DFT results

α-Al$_{2}$O$_{3}$, Si–Zn complex (Si$_{Al}$–Zn$_{Al}$), defect charge +1, C1 point symmetry; PBEsol at r²SCAN's lattice; average distance between the defect Si atom and 3 neighboring O atoms 1.761 Å